DFT results

formula	space group	case	method	remark	result
ligand-exchange pathway from WCl5 + SiH2I2 to WCl4I + SiH2ClI in the gas phase	-	-	transition-state theory with Eckart tunneling on PBE0-D3(BJ)//ωB97X-D3(BJ)	not checked against measurements; strong spin-orbit coupling is left out	log10 of the high-pressure-limit rate constant (cm³ molecule⁻¹ s⁻¹) at 100 °C -21.7; log10 of the high-pressure-limit rate constant (cm³ molecule⁻¹ s⁻¹) at 200 °C -20.4; log10 of the high-pressure-limit rate constant (cm³ molecule⁻¹ s⁻¹) at 300 °C -19.5; log10 of the high-pressure-limit rate constant (cm³ molecule⁻¹ s⁻¹) at 400 °C -18.8
β-phase Si3N4 (0001) surface functionalized with NH2 at 6.0 groups/nm² and NH at 6.0 groups/nm²	-	etch step (*N)2(*NH)Si(CH3) + HF(g) → (*N)2SiF(CH3)···*NH2 (HF adding across the Si-N back bond (to *NH)), cell area 1.50 nm²	HSE06-D3(BJ)//r2SCAN+rVV10	not checked against measurements	E_ads of the reactant (negative if bound) -0.72 eV; product energy relative to the separated reactants 0.63 eV; product energy relative to the separated reactants at the best site found 0.56 eV
one Ar atom on free-standing pristine monolayer 1H-WS2	-	-	transition-state theory on r2SCAN+rVV10	not checked against measurements; rough, by a factor of ten or more; no tunnelling	decadic logarithm of the sheet penetration rate (s⁻¹ per opening, from free gas at 1 bar, 25 °C) -240.1; decadic logarithm of the pre-exponential factor for sheet penetration (s⁻¹ per opening, free-gas reference at 1 bar, 25 °C) 4.9; decadic logarithm of the sheet penetration rate (s⁻¹ per opening, from free gas at 1 bar, 400 °C) -103.3; decadic logarithm of the pre-exponential factor for sheet penetration (s⁻¹ per opening, free-gas reference at 1 bar, 400 °C) 5.2
lone W adatom on a suspended 1H-MoS2 sheet, one layer thick, with a 21.8° tilt boundary of pentagons and heptagons with Mo-Mo bonds	-	-	RPBE on r2SCAN+rVV10 geometries	not checked against measurements; leaving the opening costs more	permeation barrier across the sheet, referenced to the lowest-energy site 0.51 eV
single Cu adatom on Ta(110) with 0.25 ML Zn substituted into the top layer	-	-	PBEsol	the same calculation in r2SCAN+rVV10 missed its lab check on metal adatoms; the added element's arrangement is assumed	Ead, free-atom reference (negative for exothermic adsorption) -3.837 eV
two-atom system of uncharged In and Sn in free space	-	lowest electronic state found, unrestricted calculation	scalar-relativistic r2SCAN	-	net number of unpaired spins at a separation of 0.35 Å 3; net number of unpaired spins at a separation of 0.4 Å 3; net number of unpaired spins at a separation of 0.45 Å 3; net number of unpaired spins at a separation of 0.6 Å 1; net number of unpaired spins at a separation of 0.7 Å 1; net number of unpaired spins at a separation of 0.8 Å 1
the reactant complex of the gas-phase reaction MoO2Cl2 + C6H5OH → MoO2(OC6H5)Cl + HCl	-	singlet; second reactant: a molecular model of a phenolic hydroxyl; surface modeled: an oxidised carbon mask, or a resist	PW6B95-D3(BJ)//ωB97X-D3(BJ)	not checked against measurements	298 K enthalpy referenced to the isolated reactants -30.2 kJ/mol
antipolar o-Hf0.5Zr0.5O2 (100) film (Pbca, freestanding, 8 cation layers thick)	-	orientation given in the axes of a 10.0 × 5.2 × 5.1 Å cell, Hf planes alternating with Zr planes, both faces clean	r2SCAN on r2SCAN+rVV10 geometries	not checked against measurements	specific surface energy (mean of both faces) 1.98 J m-2; E_rel (reference: bulk monoclinic P21/c) 451.3 meV per cation; ΔE_bulk of the parent phase relative to the m-phase (P21/c) 40.9 meV per cation; magnitude of the vacuum-level step across the film 0.00 eV
lone Mo adatom on an Ag-doped Mo(110) surface (1/4 of top-layer sites substituted)	-	-	transition-state theory on RPBE with r2SCAN+rVV10's prefactor	not checked against measurements; the added element's arrangement is assumed; the prefactor is assumed, and may be tenfold off	rate constant kex(25 °C) per path for exchange with a surface atom 2.2e-07 s⁻¹; rate constant kex(100 °C) per path for exchange with a surface atom 0.0019 s⁻¹; rate constant kex(250 °C) per path for exchange with a surface atom 56 s⁻¹; rate constant kex(400 °C) per path for exchange with a surface atom 17000 s⁻¹
ScF3(100) slab at its fivefold-coordinated site	-	reaction Sc* + 3 F* + 3 SiBr4(g) → Sc vacancy + ScBr3(g) + 3 SiFBr3(g) at a top Sc atom (originally bonded to 5 F), 1.62 nm² supercell	r2SCAN+rVV10	this method missed its lab check on which materials etch; the vacancy's form may be peculiar to r2SCAN+rVV10	overall reaction energy, normalised to the number of atoms removed 4.06 eV
Be12Pd	I4/mmm	r²SCAN geometry	LAK	-	average Fermi velocity 6.88 ×10⁵ m/s
gaseous FNO2	-	name: nitryl fluoride	binary-encounter-Bethe (BEB) theory on Hartree-Fock orbitals with an ωB97M-V threshold	not checked against measurements	⟨σ_ion v⟩ for Maxwellian electrons at kT_e = 2 eV 1.2e-17 m³/s; ⟨σ_ion v⟩ for Maxwellian electrons at kT_e = 3 eV 1.9e-16 m³/s; ⟨σ_ion v⟩ for Maxwellian electrons at kT_e = 5 eV 2.1e-15 m³/s; ⟨σ_ion v⟩ for Maxwellian electrons at kT_e = 10 eV 1.8e-14 m³/s
amorphous In-Ga-Zn oxide (In:Ga:Zn = 1:3:2)	-	O atom (bonded to 1 In, 1 Ga and 1 Zn; 2.95 Å from the defect) (the higher in coupling of 2 such) at an O vacancy holding one H (charge +1; as H on metal; the missing O was bonded to 2 In, 1 Ga and 1 Zn; nearest metals Ga at 1.7 Å, In at 2.1 Å, In at 2.6 Å, Zn at 2.6 Å and Ga at 3.7 Å)	HSE06 on r2SCAN geometries	such values missed their lab check; a learned potential made the glass	¹⁷O quadrupole coupling C_Q (eQV_zz/h) 6.20 MHz
the gas-phase dissociative ionization e⁻ + c-Si6H12 → H11Si6⁺ (SMILES [SiH]1[SiH2][SiH2][SiH2][SiH2][SiH2]1) + H + 2 e⁻	-	parent molecule: cyclohexasilane	r2SCAN-D4//ωB97X-D3(BJ)	not checked against measurements	thermochemical threshold at 0 K 10.03 eV
Li3Pb	Fm-3m	-	RPBE + Boltzmann transport with electron-phonon scattering	the same calculation in r2SCAN missed its lab check on Hall coefficients for a constant mean free path	ordinary RH at 295 K (low-field limit, negative if electron-like) 3.56 ×10⁻¹⁰ m³/C; phonon-limited μH(295 K) 21 cm²/Vs
titanium mononitride (TiN)	Fm-3m	uniaxial strain εzz, z ⊥ (111), εxx = εyy = εxy = 0	RPBE	past the first instability in r2SCAN	true stress σ at a tensile strain of 51% 87.1 GPa
wurtzite ZnO with Mg on 16.7% of the cation sites	-	(0001) film at +2% biaxial strain, one quasi-random Zn40Mg8O48 cell, single domain	LDA	not checked against measurements	piezoelectric modulus e33 1.72 C/m²; piezoelectric modulus e31 -0.55 C/m²; piezoelectric modulus e15 -0.43 C/m²; effective e31 of a clamped film -1.64 C/m²
single N-for-O substitution in an amorphous oxide with cation composition In:Ga:Zn = 2:2:1	-	at an O site with original bond lengths of 1.82 and 1.86 Å (Ga–O) and 1.95 Å (Zn–O), EF at the CBM, relative to ½N2 and ½O2	HSE06 (relaxed in HSE06)	a learned potential made the glass; not checked against measurements, and a related check on crystals missed; one site in one model	charged-state formation energy (q = +1) 5.42 eV; charged-state formation energy (q = 0) 4.45 eV; charged-state formation energy (q = -1) 4.28 eV
gas-phase reaction Os(PF3)3 → Os(PF3)2 + PF3	-	-	a collision-limit estimate on PBE0-D3(BJ)	not checked against measurements; a ground state's spin is unsure	upper bound on log10(k∞/s⁻¹) at 200 °C -5.0; upper bound on log10(k∞/s⁻¹) at 300 °C -0.8; upper bound on log10(k∞/s⁻¹) at 400 °C 2.1
second intermediate in the aqueous cleavage of the Si-O bond of Si(OH)2F-OSiH3 (a cluster model of SiO2) by water	-	3 further explicit waters, in pure water, associative path; at this point: adduct	ωB97M-V/SMD//B3LYP-D4	-	Wiberg bond index of the Si–O bond to the leaving group 0.67; charge of the central Si in Knizia's intrinsic atomic orbital scheme 1.91 e; leaving O atom charge (IAO) -1.03 e
amorphous 5:1:6 indium-gallium-zinc oxide	-	O atom (bonded to 2 In and 2 Zn; to 1 In and 2 Zn without the defect; 2.81 Å from the defect) at an O vacancy holding one H (charge -1; as H on metal; the missing O was bonded to 2 In and 2 Zn; nearest metals Zn at 2.0 Å, Zn at 2.1 Å, In at 2.1 Å, In at 2.3 Å and In at 3.7 Å)	r²SCAN	not checked against measurements; a learned potential made the glass; metals trap two of the electrons, and in HSE06 such forms are almost never as stable as charge +1; includes a lasting rearrangement of the glass; without the cell's charged background, about 0.2 eV higher per unit of positive charge; with the core hole its sign may differ	initial-state ΔBE(O 1s) vs. the O mean in the defect-free film -0.01 eV; ΔEB(O 1s, initial state) with respect to the same site in the defect-free cell 0.24 eV
Ge(100)-(2×1), with one H on each dimer atom	-	reaction Ge-H* + WF6 → Ge-WF5* + HF (ligand exchange on a hydrogen-ended surface), 1.28 nm² cell	transition-state theory on HSE06-D3(BJ)//r2SCAN+rVV10 with a ωB97M-V cluster correction	not checked against measurements	log10 k (s⁻¹) for barrier crossing from the adsorbed state, 300 °C -3.8; log10 k (s⁻¹) for barrier crossing from the adsorbed state, 400 °C -1.5
Ca-doped m-ZrO2 (P21/c), 3.12 cat% Ca, with 1.56% compensating O vacancies	-	coherent with the (001) plane of the polar phase at +3% biaxial strain, in its own most stable orientation, one SQS supercell (Zr31CaO63)	HSE06 on r2SCAN+rVV10 geometries	not checked against measurements	theoretical VBM–CBM gap (counting any defect levels) 5.24 eV
the gas-phase ion-pair formation e⁻ + CoH(CO)2 → Co(CO)2⁺ + H⁻ + e⁻	-	-	ωB97M-V//ωB97X-D3(BJ)	not checked against measurements	thermochemical threshold at 0 K 8.13 eV